DFT results

tetragonal ZnZrN2 (I41/amd) by r2SCAN+rVV10 => E_f -1.11 eV atom⁻¹
monoclinic Ni2Ru (C2/m) by r2SCAN meta-GGA => E_f 0.11 eV atom⁻¹
Sr2NiRh (Amm2) by r2SCAN meta-GGA => E_f -0.14 eV atom⁻¹
anti-K2NiF4-type Ca4Bi2O by r2SCAN meta-GGA => E_f -1.74 eV atom⁻¹
Ti7GeNb8Sb8O48 (P1) by r2SCANh => E_f -2.58 eV atom⁻¹
tetragonal CeRhAl4Si2 (P4/mmm) by r2SCAN meta-GGA => E_f -0.67 eV atom⁻¹
TbTiO3Br (C2/m) by HSE06 hybrid DFT => E_f -3.16 eV atom⁻¹
NiAs-type titanium arsenide by r2SCAN meta-GGA => E_f -1.05 eV atom⁻¹
tetragonal NiMn31N32 (I4/mmm) by r2SCAN meta-GGA => E_f -0.56 eV atom⁻¹
claudetite (diarsenic trioxide) (P21/c) by r2SCAN+rVV10 => E_f -1.30 eV atom⁻¹; vs experiment: formation enthalpy = -1.36 eV/atom (monoclinic, 298 K)
cubic Co2PdS4 (Fd-3m) by r2SCAN meta-GGA => E_f -0.47 eV atom⁻¹
tetragonal Zn2TeSe (I-42d) by r2SCAN+rVV10 => E_f -0.67 eV atom⁻¹
orthorhombic DyCoSi2 (Cmcm) by r2SCAN meta-GGA => E_f -0.76 eV atom⁻¹
orthorhombic NbZn5 (Cmmm) by r2SCAN meta-GGA => E_f -0.10 eV atom⁻¹
rhombohedral Ta2Cr2C3 (R-3m) by DFT (PBEsol) => E_f -0.38 eV atom⁻¹
SrNb2O6 (Fm-3m) by r2SCAN+rVV10 => E_f -3.09 eV atom⁻¹
hexagonal Zr3TlC2 (P63/mmc) by r2SCAN meta-GGA => E_f -0.87 eV atom⁻¹
monoclinic GaB15Se16 (Cm) by r2SCAN+D4 => E_f -0.22 eV atom⁻¹
orthorhombic Ta8Pd40Au16B (Pmmm), spin polarization neglected by r2SCAN meta-GGA => E_f -0.31 eV atom⁻¹
monoclinic La18Mn8AgSb36 (C2) by r2SCAN meta-GGA => E_f -0.92 eV atom⁻¹
orthorhombic BaZn2O3 (Immm) by r2SCAN meta-GGA => E_f -2.03 eV atom⁻¹
triclinic La17CrSn6O36 (P1) by r2SCAN meta-GGA => E_f -3.06 eV atom⁻¹
Lu15InV16O64 (I-4m2) by r2SCAN meta-GGA => E_f -3.18 eV atom⁻¹
monoclinic Hg8Zn7VO16 (C2/m) by r2SCANh => E_f -1.05 eV atom⁻¹